DFT results

tetragonal YMn2GeSi (I4mm); PET-OMat-S (machine-learned potential); E_f: -0.59 eV per atom
tetragonal Y2FeZnC (P4/mmm), +1.2% [110] uniaxial strain; PBEsol; calculated band-gap energy: 0.00 eV